Calculated properties

compound	space group	method	formation energy from the elements [eV atom⁻¹]
V3MoO6	R3	r2SCANh	-2.57